Calculated properties

V_O near the a-Al2O3/a-InGaZn4O7 interface (0.2 Å from interface 1 on the amorphous Al2O3 side) was studied in HISS (remark: one site in one model; shallow levels aren't counted; a nearby site is lower; a lower state of another sort isn't counted; a lower structure may be missing), where its thermodynamically stable charge state with E_F at the valence band maximum of amorphous InGaZn4O7 equals 2 e and its charge state of lowest formation energy at the conduction band minimum of amorphous InGaZn4O7 equals 0.00 e.
C_{i}–P_{Si} in 4H-SiC (4H polytype, charge +1, spin 1, on the hexagonal site of Si, about Cs symmetry, nucleus: C with 1 C at 1.36 Å, 1 P at 1.70 Å and 1 Si at 1.82 Å, part of the defect, 1.36 Å from the atom with the most spin) was studied in DD-PBE0 on HSE06 geometries, where its A_iso(¹³C) equals 18.1 MHz, its dipolar part of the ¹³C hyperfine interaction, (A∥ − A_iso)/2 equals 23.5 MHz and its integrated spin magnetization in the atom's Voronoi volume equals 0.591 electrons.